B3LYP-D4/C-PCM gives the intermediate in the aqueous cleavage of the Si-O bond of Si(C3H7)(OH)2-OSiH3 (a cluster model of a low-k film or a silane's monolayer) by water (3 further explicit waters, in pure water, associative path; at this point: adduct) a length of the Si–O bond to the leaving group of 1.781 Å.
B3LYP-D4/C-PCM gives Si(CH<sub>3</sub>)<sub>2</sub>F-OSiH<sub>3</sub>(aq) (before any attack on the bond shown by the dash) a length of the Si–O bond to the leaving group of 1.638 Å.
ωB97X-D3(BJ) predicts that the gas-phase reaction SiCl(CH3)3 + B(OH)(OSiH3)2 → Si(CH3)3(OB(OSiH3)2) + HCl (second reactant: a molecular model of boron's hydroxyl; surface modeled: silica) has a new Si–O bond length in the first product of 1.68 Å, a Mayer bond index for the Si-O bond formed in the first product of 1.01, a Si Hirshfeld charge (reaction site, first product) of 0.46 e, a distance between the newly bonded H and Cl atoms in the second product of 1.28 Å and a Mayer bond order (MBO) of the newly formed H–Cl bond in the second product of 0.99.
B3LYP-D4/C-PCM gives the second intermediate in the aqueous cleavage of the Si-O bond of Si(OSiH3)(OH)2-OSiH3 (a cluster model of SiO2) by water (3 further explicit waters, in pure water, associative path; at this point: adduct) a length of the Si–O bond to the leaving group of 1.807 Å.
B3LYP-D4/C-PCM predicts that the third transition state in the aqueous cleavage of the Si-O bond of Si(OSiH3)3-OH (a cluster model of SiO2) by NH2OH (by its O) (3 further explicit waters, etchant at 1 mol/L, associative path; at this point: Si-O breaks) has a length of the Si–O bond to the leaving group of 2.279 Å and an abs(ν<sub>imag</sub>) of 97 cm^-1.
B3LYP-D4/C-PCM predicts that the third intermediate in the aqueous cleavage of the Si-O bond of SiF3-OSi(OH)2F (a cluster model of SiO2) by H3PO4 (3 further explicit waters, etchant at 1 mol/L, associative path; at this point: adduct) has a length of the Si–O bond to the leaving group of 1.904 Å.
ωB97X-D3(BJ) predicts that the reaction of SiHCl<sub>3</sub> with CH<sub>3</sub>CH(CH<sub>3</sub>)OH to form SiHCl<sub>2</sub>OCH(CH<sub>3</sub>)<sub>2</sub> and HCl in the gas phase has a new Si–O bond length in the first product of 1.61 Å, a Mayer bond index for the Si-O bond formed in the first product of 1.27, a net atomic charge of Si in the first product by Hirshfeld partitioning of 0.41 e, a distance between the newly bonded H and Cl atoms in the second product of 1.28 Å and a Mayer bond order (MBO) of the newly formed H–Cl bond in the second product of 0.99.
B3LYP-D4/C-PCM predicts that the first transition state in the aqueous cleavage of the Si-O bond of Si(OSiH3)F2-OSiH3 (a cluster model of SiO2) by HF2⁻ with NH4⁺ (3 further explicit waters, etchant at 1 mol/L, its parts already together, associative path; at this point: Si-F forms) has a length of the Si–O bond to the leaving group of 1.612 Å, an abs(ν<sub>imag</sub>) of 155 cm^-1, a Si···F distance for the bond being formed of 2.277 Å and a ∠(forming bond, bond to LG) of 82 deg.
B3LYP-D4/C-PCM predicts that the fourth intermediate in the aqueous cleavage of the Si-O bond of Si(OSiH3)F2-OSiH3 (a cluster model of SiO2) by NH2OH (by its O) (3 further explicit waters, etchant at 1 mol/L, associative path; at this point: adduct) has a length of the Si–O bond to the leaving group of 1.965 Å.
B3LYP-D4/C-PCM predicts that the intermediate in the aqueous cleavage of the Si-O bond of SiH2(OH)-OSiH3 (a cluster model of hydrogen silsesquioxane) by HF2⁻ (3 further explicit waters, etchant at 1 mol/L, associative path; at this point: adduct) has a length of the Si–O bond to the leaving group of 1.794 Å, a length of the new Si-F bond of 1.769 Å and an angle θ between the newly formed bond and the bond to the leaving group (LG) of 179 deg.
B3LYP-D4/C-PCM predicts that the fourth transition state in the aqueous cleavage of the Si-O bond of Si(OH)2F-OSiH3 (a cluster model of SiO2) by acid hydrolysis with H3O⁺ (6 further explicit waters, etchant at 1 mol/L, associative path; at this point: Si-O breaks) has a length of the Si–O bond to the leaving group of 2.263 Å and an abs(ν<sub>imag</sub>) of 141 cm^-1.
B3LYP-D4/C-PCM predicts that the first intermediate in the aqueous cleavage of the Si-O bond of Si(OH)3-OPO(OH)2 (a cluster model of phosphosilicate glass) by acid hydrolysis with H3O⁺ (3 further explicit waters, etchant at 1 mol/L, associative path; at this point: adduct) has a length of the Si–O bond to the leaving group of 1.742 Å.
B3LYP-D4/C-PCM predicts that the second transition state in the aqueous cleavage of the Si-O bond of Si(OSiH3)2(CH3)-OSiH3 (a cluster model of a low-k organosilicate) by OH⁻ with N(CH3)4⁺ (3 further explicit waters, etchant at 1 mol/L, its parts already together, associative path; at this point: Si-O breaks) has a length of the Si–O bond to the leaving group of 2.332 Å and an abs(ν<sub>imag</sub>) of 139 cm^-1.
B3LYP-D4/C-PCM predicts that the third transition state in the aqueous cleavage of the Si-O bond of Si(OH)3-OAl(OH)2(H2O) (a cluster model of a silicate of Al) by acid hydrolysis with H3O⁺ (3 further explicit waters, etchant at 1 mol/L, associative path; at this point: Si-O breaks) has a length of the Si–O bond to the leaving group of 2.331 Å and an abs(ν<sub>imag</sub>) of 136 cm^-1.
B3LYP-D4/C-PCM gives the second intermediate in the aqueous cleavage of the Si-O bond of Si(OH)3-OH by H3PO4 (3 further explicit waters, etchant at 1 mol/L, associative path; at this point: adduct) a length of the Si–O bond to the leaving group of 2.067 Å.
B3LYP-D4/C-PCM gives the second TS in the aqueous Si-O bond-breaking reaction between H<sub>2</sub>SO<sub>4</sub> and the SiF<sub>3</sub>-OSi(OH)<sub>3</sub> cluster model of SiO<sub>2</sub> (3 further explicit waters, etchant at 1 mol/L, its parts already together, associative path; at this point: Si-O forms) a length of the Si–O bond to the leaving group of 1.664 Å, an abs(ν<sub>imag</sub>) of 40 cm^-1, a Si···O distance for the bond being formed of 2.617 Å and a ∠(forming bond, bond to LG) of 81 deg.